DFT results

When CoZr3 [Cmcm] (+2.25% shear strain between [010] and [001]) is calculated with PET-OMAD-S (machine-learned potential), the wavenumber of the lowest-lying optical phonon at the Brillouin zone centre (negative if imaginary) is 77.62 1/cm.